DFT results

formula	system	theory	remark	result
N-doped 4H-SiC (P6₃mc, 3.0×10²¹ cm⁻³, 6.25% of C sites substituted)	neutral dopant in a periodic supercell, quasi-cubic site with 4 Si neighbors, undoped r2SCAN lattice parameters, 3m site symmetry, without SOC	LAK on r2SCAN geometries	the same calculation in HSE06 missed its lab check; another form is close in energy, and other methods may prefer it	optical effective mass (undoped host with as many electrons in rigid bands) 0.522 m_e; unscreened plasma energy (undoped host with as many electrons in rigid bands) 2.83 eV
4H-SiC (P63mc) with Sb on 2.08% of the Si sites (1.0×10²¹ cm⁻³)	periodic array of neutral dopants, site beside 4 C (hexagonal), at the undoped r2SCAN lattice, site symmetry 3m, no spin-orbit coupling	LAK on r2SCAN geometries	the same calculation in HSE06 missed its lab check; another form is close in energy, and other methods may prefer it	optical effective mass (undoped host with as many electrons in rigid bands) 0.443 m_e; unscreened plasma energy (undoped host with as many electrons in rigid bands) 1.77 eV
rhenium-doped 2H-MoSe2 (P63/mmc) at a doping concentration of 2.0×10²¹ cm⁻³ (12.5% of Mo sites)	neutral dopants periodically arranged in the layered bulk, cell fixed to the undoped r2SCAN+rVV10 one, spin-orbit interaction omitted	TASK on r2SCAN+rVV10 geometries	the same calculation in HSE06 missed its lab check; the sampled k-points may miss some valleys	optical effective mass (undoped host with as many electrons in jellium) 0.848 m_e; unscreened plasma energy (undoped host with as many electrons in jellium) 1.81 eV
3C-SiC crystal (F-43m) with 1.5×10²¹ bismuth atoms per cubic centimeter incorporated on 3.12% of its silicon sites	periodic dopants in charge state q = 0, undoped lattice parameters from r2SCAN, w/o SOC	DFT (r2SCAN)	the same calculation in HSE06 missed its lab check	optical effective mass (undoped host with as many electrons in rigid bands) 0.372 m_e; unscreened plasma energy (undoped host with as many electrons in rigid bands) 2.37 eV
3C-SiC (space group F-43m) with 1.56% of the Si atoms replaced by Sb (7.6×10²⁰ cm⁻³)	periodic dopants in charge state q = 0, undoped lattice parameters from r2SCAN, w/o SOC	HSE06 on r2SCAN geometries	this method missed its lab check	optical effective mass (undoped host with as many electrons in rigid bands) 0.335 m_e; unscreened plasma energy (undoped host with as many electrons in rigid bands) 1.76 eV
2H-MoSe2 (space group P63/mmc) with Ta replacing 3.12% of the Mo atoms (5.0×10²⁰ cm⁻³)	neutral dopants periodically arranged in the layered bulk, cell fixed to the undoped r2SCAN+rVV10 one, spin-orbit interaction omitted	TASK on r2SCAN+rVV10 geometries	the same calculation in HSE06 missed its lab check	optical effective mass (undoped host with as many holes in rigid bands) 0.947 m_e; unscreened plasma energy (undoped host with as many holes in rigid bands) 0.857 eV
Si (Fd-3m) with Sb on 0.781% of the Si sites (3.9×10²⁰ cm⁻³)	periodic array of neutral dopants, at the undoped r2SCAN lattice, no spin-orbit coupling	LAK on r2SCAN geometries	the same calculation in HSE06 missed its lab check	optical effective mass (undoped host with as many electrons in rigid bands) 0.341 m_e; unscreened plasma energy (undoped host with as many electrons in rigid bands) 1.25 eV
tantalum-doped 2H-MoSe2 (P63/mmc) at a doping concentration of 2.0×10²¹ cm⁻³ (12.5% of Mo sites)	neutral dopants periodically arranged in the layered bulk, cell fixed to the undoped r2SCAN+rVV10 one, spin-orbit interaction omitted	r2SCAN on r2SCAN+rVV10 geometries	the same calculation in HSE06 missed its lab check	optical effective mass (undoped host with as many holes in rigid bands) 1.05 m_e; unscreened plasma energy (undoped host with as many holes in rigid bands) 1.63 eV
Si3Ge (P-4m2) with Al on 1.04% of the Si sites (3.8×10²⁰ cm⁻³)	ordered alloy, periodic array of neutral dopants, site beside 2 Si and 2 Ge, at the undoped r2SCAN lattice, site symmetry mm2, no spin-orbit coupling	LAK on r2SCAN geometries	the same calculation in HSE06 missed its lab check; another form is close in energy, and other methods may prefer it	optical effective mass (undoped host with as many holes in rigid bands) 0.340 m_e; unscreened plasma energy (undoped host with as many holes in rigid bands) 1.24 eV
2H-MoSe2 (space group P63/mmc) with Re replacing 2% of the Mo atoms (3.2×10²⁰ cm⁻³)	neutral dopants periodically arranged in the layered bulk, cell fixed to the undoped r2SCAN+rVV10 one, spin-orbit interaction omitted	LAK on r2SCAN+rVV10 geometries	the same calculation in HSE06 missed its lab check	optical effective mass (undoped host with as many electrons in rigid bands) 0.641 m_e; unscreened plasma energy (undoped host with as many electrons in rigid bands) 0.833 eV
P-4m2 phase of Si3Ge in which antimony substitutes for 4.17% of the silicon atoms (1.5×10²¹ dopants per cm³)	ordered alloy, periodic array of neutral dopants, site beside 2 Si and 2 Ge, at the undoped r2SCAN lattice, site symmetry mm2, no spin-orbit coupling	LAK on r2SCAN geometries	the same calculation in HSE06 missed its lab check; another form is close in energy, and other methods may prefer it; the sampled k-points may miss some valleys	optical effective mass (undoped host with as many electrons in jellium) 0.473 m_e; unscreened plasma energy (undoped host with as many electrons in jellium) 2.10 eV
c-Si (Fd-3m) at a substitutional In doping level of 9.2×10²⁰ cm⁻³ (atomic fraction 1.85%)	periodic dopants in charge state q = 0, undoped lattice parameters from r2SCAN, w/o SOC	DFT (r2SCAN)	the same calculation in HSE06 missed its lab check	optical effective mass (undoped host with as many holes in rigid bands) 0.372 m_e; unscreened plasma energy (undoped host with as many holes in rigid bands) 1.85 eV
3C-SiC crystal (F-43m) with 3.0×10²¹ arsenic atoms per cubic centimeter incorporated on 6.25% of its carbon sites	periodic dopants in charge state q = 0, undoped lattice parameters from r2SCAN, w/o SOC	LAK on r2SCAN geometries	the same calculation in HSE06 missed its lab check	optical effective mass (undoped host with as many electrons in rigid bands) 0.419 m_e; unscreened plasma energy (undoped host with as many electrons in rigid bands) 3.15 eV
3C-SiC crystal (F-43m) with 3.0×10²¹ gallium atoms per cubic centimeter incorporated on 6.25% of its silicon sites	periodic dopants in charge state q = 0, undoped lattice parameters from r2SCAN, w/o SOC	HSE06 on r2SCAN geometries	this method missed its lab check	optical effective mass (undoped host with as many holes in rigid bands) 0.707 m_e; unscreened plasma energy (undoped host with as many holes in rigid bands) 2.43 eV
2H-WS2 (P63/mmc) with Cl on 1.56% of the S sites (5.7×10²⁰ cm⁻³)	bulk layered crystal, periodic array of neutral dopants, at the undoped r2SCAN+rVV10 lattice, no spin-orbit coupling	r2SCAN on r2SCAN+rVV10 geometries	the same calculation in HSE06 missed its lab check; the sampled k-points may miss some valleys	optical effective mass (undoped host with as many electrons in jellium) 0.602 m_e; unscreened plasma energy (undoped host with as many electrons in jellium) 1.15 eV
3C-SiC crystal (F-43m) with 3.0×10²¹ antimony atoms per cubic centimeter incorporated on 6.25% of its carbon sites	periodic dopants in charge state q = 0, undoped lattice parameters from r2SCAN, w/o SOC	HSE06 on r2SCAN geometries	this method missed its lab check	optical effective mass (undoped host with as many electrons in rigid bands) 0.402 m_e; unscreened plasma energy (undoped host with as many electrons in rigid bands) 3.22 eV